DFT results

Compound & System & Functional & Remark & Nuclear quadrupole coupling constant C_Q of ¹⁷O [MHz] & Quadrupolar asymmetry \\
\hline
InGaZnO$_{4}$ quenched into the amorphous state at 270 K ps⁻¹ & O atom (bonded to 2 In and 2 Zn; 4.00 Å from the defect) at an O vacancy holding one H (charge -1; as H on metal; the missing O was bonded to 2 In, 1 Ga and 1 Zn; nearest metals In at 1.9 Å, Ga at 1.9 Å, Zn at 2.0 Å, In at 2.7 Å and Ga at 3.6 Å) & DFT-r2SCAN & such values missed their lab check; a learned potential made the glass; it may ionize in a larger cell; metals trap two of the electrons, and in HSE06 such forms are almost never as stable as charge +1 & -3.48 & 0.47 \\